Calculated properties

crystal & symmetry & system & method & remark & result \\
\hline
the reaction Ru(Me-amd)(CO)2* → Ru(CO)2* + Me-amd* on Al/Ru-terminated RuAl(110) & - & Me-amd: N,N'-dimethylacetamidinate & rev-vdW-DF2 & this method puts whole depositions too far uphill & ΔE of reaction with adsorbates at infinite separation 0.04 eV \\
O vacancy near the SiO$_{2}$/Si$_{0.75}$Ge$_{0.25}$(110) interface, Si$_{0.75}$Ge$_{0.25}$ coherently strained to Si & - & a-SiO$_{2}$ side, 4.3 Å from interface 1, site with 2 Si nearest neighbors & TASK & one site in one model; one charge is only metastable; the same calculation in HSE06 missed its lab check & defect transition level (+2/+1) above E$_{V}$ of Si$_{0.75}$Ge$_{0.25}$ -0.82 eV; defect transition level (+2/0) above E$_{V}$ of Si$_{0.75}$Ge$_{0.25}$ -2.03 eV; defect transition level (+1/0) above E$_{V}$ of Si$_{0.75}$Ge$_{0.25}$ -3.24 eV \\
Be-doped polar orthorhombic HfO$_{2}$ (Pca2₁) with Be on 3.12% of cation sites and charge-compensating vacancies on 1.56% of O sites & - & 0% biaxially strained (111) film, disorder represented by a single Hf$_{31}$BeO$_{63}$ SQS, concerted polarization flip, polar and spacer layers exchanging roles & PBEsol & the same calculation in r2SCAN+rVV10 missed its lab check; another path to the same state is lower; real films switch at far lower fields & intrinsic coercive field from the maximum slope of the switching path, forward 15.6 MV/cm; intrinsic coercive field from the maximum slope of the switching path, backward 15.4 MV/cm \\
amorphous Si$_{3}$N$_{4}$ slab with 4.3 F/nm² and 4.3 NH/nm² on its surface & - & C atom (bonded to 3 H and Ga; one of 3 alike) of intact adsorbed GaMe3, coverage = 0.86/nm2 & HSE06 ΔSCF on r2SCAN+rVV10 geometries & not checked against measurements; one small patch, and a learned potential made the glass; the surface is metastable, as it has a lower form & chemical shift ΔE$_{b}$ of the C 1s core level relative to C with 3 H and one Ga as bonded neighbours in an isolated Ga(CH3)3 molecule -1.65 eV \\
monoclinic hafnia & P2$_{1}$/c & lead on the hafnium site, charge +1, spin 1/2, about C1 symmetry, nucleus: O with 3 Hf at 2.04 to 2.16 Å, 2.66 Å from the atom with the most spin & r2SCAN on HSE06 geometries & - & ∫(ρ↑ − ρ↓) dV over the atom's Voronoi cell 0.090 electrons \\
Pd adatom on Au(111) & - & - & r2SCAN+rVV10 & - & adatom–Au bond length (shortest) at the most stable site 2.62 Å; Δz from the clean surface's topmost atom, at the most stable binding site 1.87 Å; Bader charge q in the most favorable site 0.07 e; adatom spin moment magnitude (Hirshfeld) at the preferred adsorption site 0.00 μ_B; hcp−fcc hollow-site energy difference 0.089 eV \\
molybdenum mononitride & Pnma & cadmium on the nitrogen site & optB86b-vdW on r2SCAN geometries & not checked against measurements; the perfect host can distort, which makes this less sure & Cd impurity formation energy, referenced to bulk Cd and N$_{2}$ 8.54 eV \\
gaseous InMe2(OAc) & - & name: (acetato)dimethylindium & G0W0@ωB97X-D3(BJ)//ωB97X-D3(BJ) & - & binding energy of occupied level 1, counted from the highest, with levels of like energy grouped 9.8 eV \\
SnF$_{4}$(001) slab & - & ligand transfer F* + BCl3 → Cl* + BFCl2, which hands Cl to a top Sn atom (originally bonded to 6 F; already with 2 Cl in place of as many F), 1.65 nm² surface cell & ωB97M-V//r2SCAN+rVV10 & r2SCAN+rVV10 missed its lab check on barriers; includes a rearrangement after desorption & overall energy barrier, desorption included (largest energy rise from any state to any later state) 0.58 eV \\
Al$_{0.25}$Ga$_{0.75}$N coherently grown on (0001)-oriented GaN & - & Ga atom (bonded to 1 H at 1.84 Å and 4 N at 1.98 to 2.04 Å; bonded to the added H; 4.2 Å into the Al0.25Ga0.75N from the interface at the Ga face (0001) of GaN) at interstitial H (charge -1; 4.8 Å into the Al0.25Ga0.75N from the interface at the Ga face (0001) of GaN) in a stack & HSE06 ΔSCF & atoms' shifts narrowly missed their lab check; one small model of the interface; the alloy is an ordered stand-in; includes this model's interface dipole & E$_{B}$(Ga 2p) − ⟨E$_{B}$⟩(Ga 2p inside defect-free GaN) -0.58 eV \\
α-quartz silica & - & interstitial lithium next to tin on the silicon site, charge 0, spin 1/2, about C1 symmetry, nucleus: O with 1 Si at 1.60 Å, 1 Li at 1.86 Å and 1 Sn at 2.07 Å, 2.07 Å from the atom with the most spin & PBEsol on HSE06 geometries & - & ¹⁷O hyperfine coupling (A$_{xx}$ + A$_{yy}$ + A$_{zz}$)/3 -15.6 MHz; ¹⁷O dipolar hyperfine coupling T (A∥ = a$_{iso}$ + 2T) -1.70 MHz; ¹⁷O quadrupole coupling constant -4.50 MHz; ∫(ρ↑ − ρ↓) dV over the atom's Voronoi cell 0.010 electrons \\
zincblende silicon carbide & - & vacant carbon site next to boron on the carbon site, polytype 3C, total charge Q = +1, local symmetry Cs & r²SCAN & - & interatomic distance d_B–Si from the defect B, averaged over 3 adjacent Si atoms 1.899 Å; total magnetic moment (spin contribution) 0 μ_B \\
the reactant complex of the gas-phase ligand exchange IrCl3 + Al(C2H5)3 → Ir(C2H5)Cl2 + Al(C2H5)2Cl & - & triplet & ωB97M-V//ωB97X-D3(BJ) & not checked against measurements; strong spin-orbit coupling is left out & ΔH(298 K) relative to separated reactants -104.7 kJ mol⁻¹ \\
amorphous ZrO$_{2}$ network & - & reaction Zr-O + H2S → Zr-SH + H-O of one molecule with one Zr-O bond, averaged over 2 representative bonds & r2SCAN+rVV10 & barely checked against measurements; a learned potential made the glass; probably about 0.2 eV too low, to judge by coupled cluster on molecules; the search is unsure in glasses with a metal; many such bonds gave no path; the molecule may have easier ways to react; at some sites the attacked bond doesn't fully break; at some sites a higher saddle may lie on the way & transition state energy E$_{TS}$ (referenced to the free gas and pristine glass) 3.43 eV \\
diffusion of the N vacancy along the Σ9 (221)[1-10] symmetric tilt grain boundary in rock-salt TiN & - & - & r²SCAN & not checked against measurements & migration activation energy E$_{a}$,m parallel to [1$\bar{1}$0] 1.20 eV; migration activation energy E$_{a}$,m parallel to [11$\bar{4}$] 2.58 eV; lowest-direction migration energy relative to bulk -2.58 eV; migration barrier in the easiest direction minus the bulk's, plus the segregation energy -2.84 eV \\
gas-phase proton-transfer reaction In(CH$_{3}$)$_{2}$F + HF → In(CH$_{3}$)F$_{2}$ + CH$_{4}$ & - & - & ωB97X-D3(BJ) & - & R_In–C (reacting bond in reactant 1) 2.12 Å; Mayer bond index for the In-C bond that reacts in the first reactant 1.06; Hirshfeld atomic charge on indium in reactant 1 0.68 e; second reactant's reacting H–F bond length 0.93 Å; MBO of the reacting H–F bond in reactant 2 0.97 \\
amorphous gallium zinc oxide with an atomic Ga:Zn ratio of 2:1 & - & O atom (bonded to 3 Ga; 3.13 Å from the defect) at interstitial H (charge +1; as a hydroxyl; nearest metals Ga at 2.3 Å, Zn at 2.6 Å, Zn at 2.6 Å, Ga at 3.0 Å and Zn at 3.3 Å) & LAK on r2SCAN geometries & such values missed their lab check; a learned potential made the glass & ¹⁷O quadrupole coupling constant (C_Q) 5.56 MHz \\
hafnium silicate & I4$_{1}$/amd & manganese on the hafnium site, charge +1, spin 2, about Cs symmetry, nucleus: Si with 4 O at 1.59 to 1.64 Å, 2.64 Å from the atom with the most spin & r2SCAN on HSE06 geometries & the ground state is unsure & ∫(ρ↑ − ρ↓) dV over the atom's Voronoi cell 0.004 electrons \\
gaseous YCl3(NH3) & - & name: amminetrichloroyttrium & G0W0@ωB97X-D3(BJ)//ωB97X-D3(BJ) & not checked against measurements & binding energy of occupied level 7, counted from the highest, with levels of like energy grouped 23.5 eV; binding energy of occupied level 8, counted from the highest, with levels of like energy grouped 23.8 eV; binding energy of occupied level 9, counted from the highest, with levels of like energy grouped 30.1 eV; binding energy of occupied level 10, counted from the highest, with levels of like energy grouped 33.3 eV \\
rhombohedral aluminium fluoride & - & interstitial cobalt & HSE06 & a lower state may be missing; less sure for a partly filled d or f shell; a charge may not be stable; the host's gap may be too narrow; this method missed its lab check & transition level ε(-/2-) measured down from the CBM 0.13 eV \\
BF$_{3}$ adsorbed on the clean Al(111) surface & - & molecular adsorbate, areal density 0.91 nm⁻² & r2SCAN+rVV10 & - & Δφ upon adsorption -0.02 eV \\
amorphous InGaZnO4 of low density (4.75 g/cm³) & - & H atom (neighbours Ga at 1.56 Å (which has 3 O); nearest O at 2.77 and 2.97 Å) at an O vacancy holding one H (charge 0; as H on metal; the missing O was bonded to 1 Ga and 2 Zn; nearest metals Ga at 1.7 Å, Zn at 2.8 Å, Zn at 2.8 Å, In at 3.0 Å and In at 3.6 Å) & r²SCAN & a learned potential made the glass; this form is never the stable one in HSE06 & spin-up minus spin-down s-electron count in the atomic PAW sphere 0.004 electrons \\
rhenium & P6$_{3}$/mmc & freestanding [0001]-oriented nanowire, 1 nm in diameter,, periodic cell containing 24 atoms & PBEsol on rescaled r2SCAN geometries & this method missed its lab check on elements' work functions & work function Φ 4.54 eV \\
zincblende indium phosphide & - & phosphorus on the indium site next to cadmium on the indium site, charge -1, C1 symmetry, atom: the defect's P, with 3 P as neighbours & r²SCAN & - & highest single-atom vibrational wavenumber with all other atoms frozen 326 cm-1; middle principal Einstein frequency of the atom with the rest of the lattice held fixed 310 cm-1; single-atom vibrational frequency in the softest direction with all other atoms frozen 226 cm-1 \\
cleavage of the Ge-H bond in GeH(GeH$_{3}$)$_{2}$-H (Ge cluster model) by aqueous NH$_{2}$O⁻ & - & extra explicit waters: 3, etchant: 1 M, mechanism: associative & ωB97M-V/SMD//B3LYP-D4 & this method missed its lab check; ωB97M-V's barriers for Ge and SiGe are far above those from measured etch rates & ΔG‡(25 °C, largest rise from reactants or any earlier minimum) 121.2 kJ mol⁻¹; decadic logarithm of the Eyring–Polanyi rate per bond in s⁻¹ at 25 °C with etchant at 1 mol dm⁻³ -8.4; log k$_{2}$ (Eyring, per bond, k$_{2}$ in M⁻¹ s⁻¹, 25 °C, infinite dilution) -8.4 \\
gaseous Cr(CO)4(PMe3) & - & name: tetracarbonyl(trimethylphosphine)chromium & B2GP-PLYP-D3(BJ)//ωB97X-D3(BJ) & not checked against measurements; the double hybrid and the other functionals disagree; a ground state's spin is unsure; spin-contaminated; this method's vertical and adiabatic electronic energies are in an impossible order, so at least one is poor & adiabatic ionization potential 8.39 eV \\
gas-phase ligand exchange MoHCp(CO)3 + Al(CH3)3 → Mo(CH3)Cp(CO)3 + AlH(CH3)2 & - & - & PW6B95-D3(BJ)//ωB97X-D3(BJ) & not checked against measurements & enthalpy change from reactants to products at 298 K 80.1 kJ mol⁻¹ \\
gas-phase proton-transfer reaction HfH$_{3}$I + H$_{2}$ → HfH$_{4}$ + HI & - & - & ωB97X-D3(BJ) & - & R_Hf–I (reacting bond in reactant 1) 2.66 Å; Mayer bond index for the Hf-I bond that reacts in the first reactant 1.17; Hirshfeld atomic charge on hafnium in reactant 1 0.66 e; reacting H–H bond distance in reactant 2 0.76 Å; Mayer bond index of the reacting H–H bond of the second reactant 1.00 \\
amorphous gallium zinc oxide with an atomic Ga:Zn ratio of 1:1 & - & Zn atom (bonded to 5 O at 1.90 to 2.40 Å), undefected host, quenched structure no. 5 & r²SCAN & such values missed their lab check; a learned potential made the glass & ⁶⁷Zn quadrupole coupling constant (C_Q) 27.6 MHz; quadrupole asymmetry parameter η 0.26 \\
wurtzite gallium nitride & - & gold on the gallium site, charge 0, spin 1, about Cs symmetry, nucleus: Ga with 4 N at 1.93 to 1.95 Å, 3.34 Å from the atom with the most spin & DD-PBE0 on HSE06 geometries & the ground state is unsure; the isotropic part lacks core polarization & A$_{iso}$(⁶⁹Ga) -20.6 MHz; axial hyperfine coupling constant b of ⁶⁹Ga (with A∥ = a + 2b) 0.95 MHz \\
As dangling bond (backed by one As, one Ga and one In) with added SH near the interface of Al$_{2}$O$_{3}$ on As-terminated In$_{0.5}$Ga$_{0.5}$As(001) & - & 1.3 Å from interface 2 on the In$_{0.5}$Ga$_{0.5}$As side, bottom As-terminated In$_{0.5}$Ga$_{0.5}$As(001) surface in contact with Al$_{2}$O$_{3}$ & r²SCAN & one site in one model; one charge is only metastable; a lower structure may be missing; the passivant doesn't stay bonded at the defect; the defect moves or rebonds away from this site; its depth differs with its charge; the same calculation in HSE06 missed its lab check & defect transition level (-1/-2) above E$_{V}$ of In$_{0.5}$Ga$_{0.5}$As 0.29 eV \\
corundum (aluminum oxide) & - & molybdenum on the aluminum site, spin magnetic moments of 0 and 1 μB in charge states +3 and +2, respectively & HISS & - & ΔQ (+3/+2) 1.28 amu^½ Å; maximum atomic displacement between charge states +3 and +2 0.12 Å \\